At the hybrid DFT (HSE06) level, BiNiIn2AgSb in C2 (under 8 GPa) shows a cell volume per atom of 20.1 Å³ per atom.

According to hybrid DFT (HSE06), PtNb5 in Cmmm has a frequency of the lowest Γ-point optical mode (negative values denote imaginary frequencies) of 90.27 cm-1.

According to DFT-LDA, kesterite ZnAg2SiSe4 has a cell volume per atom of 22.9 Å³ per atom.

At the PBE0 level, AlGa5P4As2 in Pmm2 shows a calculated smallest direct gap of 2.762 eV.

At the hybrid DFT (HSE06) level, InGa2AlSb2As2 in Cm shows a frequency of the lowest Γ-point optical mode (negative values denote imaginary frequencies) of 50.07 cm-1.

At the DFT (r2SCAN) level, Sc4Sr3O9 in R3 (remark: doubtful) shows a hole effective mass (harmonic mean over directions) of 3.285 m_0.

Measurements on unstrained SrCl2 (Fm-3m) find a band gap of 7.5 eV. At the HSE03 level, fluorite-type strontium dichloride (biaxial ε∥ = -1.2%, (111) plane) shows a calculated band gap Eg of 6.39 eV.

At the EAM (force field) level, MoTa2 in P-3m1 shows an elastic stiffness constant C44 of 72.15 GPa, a Poisson's ratio (Hill) of 0.330, a vL (polycrystal) of 4.608 km/s, a transverse sound velocity vt of the polycrystalline aggregate of 2.320 km/s and a θD from the mean sound velocity of 300.5 K.